{"formula": "InSnF3(11-1) surface", "sg": "Cm, No. 8", "xc": "r²SCAN+rVV10", "surface energy [J/m2]": 0.29}
{"formula": "brownmillerite Sr2In2O5(110) surface", "xc": "DFT (r2SCAN)", "surface energy [J/m2]": 1.26}
{"formula": "Zr2FeCo3(20-25) surface", "sg": "R-3m, No. 166", "xc": "DFT (r2SCAN)", "surface energy [J/m2]": 2.30}
{"formula": "Ti2VIn(001) surface", "sg": "P4/mmm, No. 123", "xc": "DFT (PBEsol)", "surface energy [J/m2]": 1.60}
{"formula": "Cd4Te3Se(100) surface", "sg": "Pmn21, No. 31", "xc": "r²SCAN+rVV10", "surface energy [J/m2]": 0.35}
{"formula": "LiCN", "sg": "Pnma", "case": "(110) surface", "xc": "DFT (r2SCAN)", "surface energy [J/m2]": 0.21}
{"formula": "Mn2FeB2(211) surface", "sg": "P4/mbm, No. 127", "xc": "DFT (r2SCAN)", "surface energy [J/m2]": 2.70}
{"formula": "Ca5Ni3(20-1) surface", "sg": "C2/m, No. 12", "case": "spin polarisation off", "xc": "DFT (r2SCAN)", "surface energy [J/m2]": 0.46}
{"formula": "SrIr4B4(110) surface", "sg": "P42/n, No. 86", "xc": "DFT (PBEsol)", "surface energy [J/m2]": 1.71}
{"formula": "Y4GeS3(01-15) surface", "sg": "R-3m, No. 166", "xc": "DFT (PBEsol)", "surface energy [J/m2]": 0.95}
{"formula": "B1 BaSe(100) surface", "xc": "r²SCAN+rVV10", "surface energy [J/m2]": 0.44}
{"formula": "LaO(NO3)", "sg": "Pmmn, No. 59", "case": "(001) face", "xc": "DFT (r2SCAN)", "surface energy [J/m2]": 0.06}
{"formula": "perovskite GdNiO3(100) surface", "sg": "Pnma, No. 62", "xc": "DFT (r2SCAN)", "surface energy [J/m2]": 1.45}
{"formula": "Ru3PdGa4", "sg": "Pmmm", "case": "(111) surface", "xc": "DFT (r2SCAN)", "surface energy [J/m2]": 1.92}
{"formula": "La3Ni2In7(151) surface", "sg": "Cmmm, No. 65", "case": "spin polarisation off", "xc": "DFT (r2SCAN)", "surface energy [J/m2]": 0.88}
{"formula": "Zr2CoCuSn2", "sg": "P3m1", "case": "(10-13) surface", "xc": "DFT (r2SCAN)", "surface energy [J/m2]": 1.68}
{"formula": "Hg3BeTe4(110) surface", "sg": "P-43m, No. 215", "xc": "r²SCAN+rVV10", "surface energy [J/m2]": 0.30}
{"formula": "K2BaMnV2O8(01-12) surface", "sg": "P-3m1, No. 164", "xc": "DFT (r2SCAN)", "surface energy [J/m2]": 0.62}
{"formula": "BaPd2Sb2(111) surface", "sg": "P4/nmm, No. 129", "xc": "DFT (r2SCAN)", "surface energy [J/m2]": 0.68}
{"formula": "RbN2(11-1) surface", "sg": "Immm, No. 71", "xc": "DFT (r2SCAN)", "surface energy [J/m2]": 0.14}
{"formula": "NaDyTi2O6", "sg": "Pmn21", "case": "(210) surface", "xc": "r²SCAN+U", "surface energy [J/m2]": 1.23}
{"formula": "CuIn3Sb2Te2(001) surface", "sg": "P-4m2, No. 115", "xc": "DFT (r2SCAN)", "surface energy [J/m2]": 0.25}
{"formula": "monazite-type LaAsO4(011) surface", "xc": "DFT (r2SCAN)", "surface energy [J/m2]": 0.56}
{"formula": "YGa2(0001) surface", "sg": "P6/mmm, No. 191", "xc": "r²SCAN+rVV10", "surface energy [J/m2]": 1.80}
{"formula": "Ni2AlO4(311) surface", "sg": "Fd-3m, No. 227", "xc": "DFT (r2SCAN)", "surface energy [J/m2]": 1.59}
{"formula": "CrGa4(110) surface", "sg": "Im-3m, No. 229", "case": "spin polarisation off", "xc": "DFT (r2SCAN)", "surface energy [J/m2]": 1.59}
{"formula": "Ba3SrSn2O6(0001) surface", "sg": "P-3m1, No. 164", "xc": "DFT (r2SCAN)", "remark": "may be polar", "surface energy [J/m2]": 0.99}
{"formula": "Mn2Rh(151) surface", "sg": "Cmcm, No. 63", "xc": "DFT (r2SCAN)", "surface energy [J/m2]": 2.04}
{"formula": "AuGa(110) surface", "sg": "Pnma, No. 62", "xc": "DFT (r2SCAN)", "surface energy [J/m2]": 0.84}
{"formula": "LaRh3B2(10-11) surface", "sg": "P6/mmm, No. 191", "xc": "DFT (r2SCAN)", "surface energy [J/m2]": 1.43}
{"formula": "Ga2SnGeSe6(011) surface", "sg": "Fdd2, No. 43", "xc": "r²SCAN+rVV10", "surface energy [J/m2]": 0.31}
{"formula": "Co4AlGe3(21-31) surface", "sg": "R3, No. 146", "xc": "DFT (r2SCAN)", "surface energy [J/m2]": 1.65}